Calculated properties

GaN in the NaCl (B1) structure containing 16.7% beryllium and 16.7% silicon on the metal sites (unstressed, disorder represented by a single Ga32Be8Si8N48 quasirandom cell) was studied in DFT-r2SCAN (remark: not checked against measurements), where its lattice constant a equals 4.158 Å.
Within r2SCAN on HSE06 geometries, O on N's site next to a vacancy of N in wurtzite GaN (P63mc) (charge +1, spin 1/2, about Cs symmetry, nucleus: N with 4 Ga at 1.94 to 1.97 Å, 1.96 Å from the atom with the most spin, mean of 2 alike) is found to have a quadrupole coupling eQVzz/h of ¹⁴N of 0.70 MHz and a net spin on the atom (in its Voronoi cell) of 0.023 electrons.
Within a collision-limit estimate on CCSD(T)//PBE0-D3(BJ), the gas-phase reaction ScCl3(py) → ScCl3 + pyridine (py: pyridine) (remark: not checked against measurements) is found to have a log10 of an upper bound on the high-pressure rate constant in s⁻¹ (200 °C) of -1.8, a log10 of an upper bound on the high-pressure rate constant in s⁻¹ (300 °C) of 1.7 and a log10 of an upper bound on the high-pressure rate constant in s⁻¹ (400 °C) of 4.1.
carbon on the silicon site near the interface of SiO2 with the polar faces of 4H-SiC (model 3) (3.8 Å into the 4H-SiC from interface 2, the C face, (000-1), of 4H-SiC against SiO2, at a site bonded to 4 C, Fermi level at the VBM of 4H-SiC, against graphite and Si) was studied in DFT-r2SCAN (remark: one site in one model; not checked against measurements), where its formation energy (charge 0) equals 3.99 eV.
Si-Ge bond breaking by HF2⁻(aq) in SiGe modeled as a Si(GeH3)(OH)2-GeH3 cluster (plus 6 explicit H2O, etchant conc. 1 M, proceeding associatively) was studied in B3LYP-D4/C-PCM (remark: this method missed its lab check; ωB97M-V's barriers for Ge and SiGe are far above those from measured etch rates), where its Gibbs energy rise at 25 °C (between the two points that set ωB97M-V's barrier) equals 48.2 kJ/mol.
An O atom (bonded to 2 In and 1 Zn; 3.44 Å from the defect) at an O vacancy with one H 2.5 Å away (charge -1; as H on metal; the missing O was bonded to 3 In and 1 Ga; the metals nearest to the vacant site are Ga at 1.6 Å, In at 2.1 Å, In at 2.2 Å, In at 2.4 Å and In at 3.6 Å) in amorphous In-Ga-Zn oxide (In:Ga:Zn = 10:1:1) was studied in DFT-r2SCAN (remark: not checked against measurements; a learned potential made the glass; the structure isn't a minimum in HSE06; metals trap two of the electrons, and in HSE06 such forms are almost never as stable as charge +1; without the cell's charged background, about 0.2 eV higher per unit of positive charge; with the core hole its sign may differ), where its initial-state O 1s binding-energy shift (relative to its element's mean in the defect-free film) equals -0.07 eV and its initial-state O 1s binding-energy shift (relative to the same atom without the defect) equals 0.06 eV.
Within r2SCAN+rVV10, Al/Mo co-doped tetragonal HfO2 (P42/nmc) with 6.25% Al and 3.12% Mo on the cation sites (unstressed, disorder represented by a single Hf29Al2MoO64 quasirandom cell) (remark: not checked against measurements; the tetragonal cell is distorted, and is tetragonal only on average) is found to have a Hill bulk modulus of 81 GPa and a Hill shear modulus of 44 GPa.
An In atom (bonded to 6 O; 3.72 Å from the defect) at an O vacancy holding two H (charge +2; as one H on metal and a hydroxyl; the missing O was bonded to 3 In and 1 Ga; nearest metals In at 2.1 Å, Ga at 2.2 Å, In at 2.2 Å, In at 2.5 Å and In at 3.4 Å) in amorphous indium gallium oxide with an atomic In:Ga ratio of 3:1 was studied in DFT-r2SCAN (remark: such values missed their lab check, which had only other elements; a learned potential made the glass), where its quadrupole coupling C_Q of ¹¹⁵In equals 167 MHz and its field-gradient asymmetry η equals 0.59.
model 2 of the a-HfO2/a-SiO2 interface with a nearby oxygen vacancy (5.3 Å into the amorphous SiO2 from interface 1, total charge 0, reaction: Si-Si + HF → Si-F + H-Si) was studied in HISS (remark: one path at one site in one model; not checked against measurements), where its forward barrier equals 1.41 eV, its reverse barrier equals 3.58 eV and its reaction energy (final less initial state) equals -2.17 eV.
Within RPBE ΔSCF on r2SCAN+rVV10 geometries, an F atom (in F3S; bonded to S; one of 3 alike) of reacted SF4 (split into F3S (on Ru) and F (on Ru)) on Ru(0001), with a quarter layer of O in hcp hollows (2×2) (coverage 0.99 per nm²) (remark: not checked against measurements; other products may be lower) is found to have a core-level F 1s binding-energy shift (relative to F bonded to S in gaseous SF4, a mean over 4 such atoms, after adding the adsorbate-free surface's work function) of -2.70 eV.
A defect pair of a substitutional sulfur impurity at the carbon site and a substitutional vanadium impurity at the silicon site in 4H-carborundum (4H polytype, charge 0, spin 3/2, on the quasi-cubic site of C and the quasi-cubic site of Si, about Cs symmetry, nucleus: C with 3 Si at 1.81 to 1.83 Å and 1 V at 2.04 Å, 2.04 Å from the atom with the most spin, mean of 2 alike) was studied in r2SCAN on HSE06 geometries (remark: in a test radical the isotropic part was over 25% off the all-electron value), where its isotropic ¹³C hyperfine coupling a equals -6.56 MHz and its axial ¹³C hyperfine coupling b (A∥ = a + 2b) equals -0.88 MHz.
The reaction O-H* + O-Ti(C5Me5)(OMe)2* → (O)2Ti(C5Me5)(OMe)* + MeOH (later ligand exchange; following O-H* + Ti(C5Me5)(OMe)3 → O-Ti(C5Me5)(OMe)2* + MeOH; the grafted Ti is bonded to one O of the surface) on OH-functionalized amorphous SiO2 (4.1 groups/nm²) (1.45 nm² supercell) was studied in HSE06-D3(BJ)//r2SCAN+rVV10 with a ωB97M-V cluster correction (remark: r2SCAN+rVV10 missed its lab check on barriers; may be largely strain; one patch of a glass that a learned potential made), where its activation barrier equals 1.17 eV and its reverse barrier (from the adsorbed products) equals 0.25 eV.